Simulation summary

The etch step (*O)SiF3 + SF4(g) → *OSF3 + SiF4(g) (SF4 breaking the last Si-O back bond; once the site has reacted with 2 HF) on a-SiO2 (4.1 OH/nm²) (at the silicon atom originally bound to fluorine at 1.56, 1.57 and 1.57 Å and to oxygen at 1.60 Å, with the 1.60 Å bond being cleaved, 1.45 nm² slab model) was studied in HSE06-D3(BJ)//r2SCAN+rVV10 with a CCSD(T) cluster correction (remark: not checked against measurements; one patch of a glass that a learned potential made; one site of one small amorphous model; the surface is metastable, as it has a lower form), where its adsorption energy before reaction (negative if bound) equals -0.41 eV, its reaction energy (from the separated reactants to the separated products) equals 0.33 eV and its reaction energy (from the separated reactants to the adsorbed products, before desorption) equals -0.06 eV.
Within rev-vdW-DF2//r2SCAN+rVV10, the etch step F2(g) → F (on a further Si) + F (on its neighbour Ge and a further Si), with the surface's Ge-Si parted (the first reaction of F2 near the Si-Ge dimer bond of (*Ge)2(*GeF)SiF; Ge in place of three of the site's Si neighbours) on mono-F-terminated Si(100)-(2×1) (one F bonded to each dimer atom) (1.18 nm² surface cell) (remark: not checked against measurements) is found to have an adsorption energy before reaction (negative if bound) of -0.10 eV and a reaction energy (from the separated reactants to the product) of -5.62 eV.